DFT-r2SCAN predicts that monoclinic Ru(Se2O5)(SeO4) (Cc, no. 9) has an elastic constant (C46) of -10.9 GPa.
r²SCAN+U predicts that monoclinic FeCr(PO4)2 (P21/m, no. 11) has an elastic constant (C44) of 68.0 GPa, an elastic constant (C55) of 55.9 GPa, an elastic constant (C66) of 52.5 GPa, an elastic constant (C15) of 4.3 GPa, an elastic constant (C25) of 8.1 GPa and an elastic constant (C35) of 5.7 GPa.
r²SCAN+rVV10 gives V(CN2)F (Cmcm) an elastic constant (C44) of 25.6 GPa, an elastic constant (C55) of 37.9 GPa and an elastic constant (C66) of 24.1 GPa.
r²SCAN+rVV10 predicts that tetragonal GdZrSb (I4/mmm, no. 139) has an elastic constant (C11) of 119 GPa, an elastic constant (C12) of 73.1 GPa, an elastic constant (C13) of 56.9 GPa, an elastic constant (C33) of 153 GPa, an elastic constant (C44) of 39.2 GPa and an elastic constant (C66) of 77.0 GPa.
DFT-r2SCAN gives monoclinic IrPt2Zn6 (C2/m, no. 12) an elastic constant (C44) of 70.2 GPa, an elastic constant (C55) of 45.5 GPa, an elastic constant (C66) of 84.8 GPa, an elastic constant (C15) of 28.0 GPa, an elastic constant (C25) of -11.5 GPa and an elastic constant (C35) of -8.5 GPa.
DFT-r2SCAN predicts that CuGeTeO6 (C2/c) has an elastic constant (C46) of -0.6 GPa.
DFT-r2SCAN gives metascolecite (CaAl2Si3O10·2H2O) an elastic constant (C44) of 50.4 GPa, an elastic constant (C55) of 26.4 GPa, an elastic constant (C66) of 27.0 GPa, an elastic constant (C15) of 4.9 GPa, an elastic constant (C25) of 4.0 GPa and an elastic constant (C35) of 13.7 GPa.
DFT-r2SCAN gives tetragonal Ca2Zn (I4/mmm, no. 139) an elastic constant (C11) of 53.1 GPa, an elastic constant (C12) of 12.7 GPa, an elastic constant (C13) of 16.7 GPa, an elastic constant (C33) of 41.7 GPa, an elastic constant (C44) of 18.9 GPa and an elastic constant (C66) of 20.4 GPa.